{"compound": "H interstitial in 4:1:1 (In:Ga:Sn) amorphous In-Ga-Sn oxide", "system": "mean over 7 sites with 3 In around the hydroxyl's O, Fermi level at the conduction band minimum, against ½H2", "method": "hybrid DFT (HSE06)", "remark": "a learned potential made the glass; not checked against measurements", "formation energy (charge +1) [eV]": -1.22}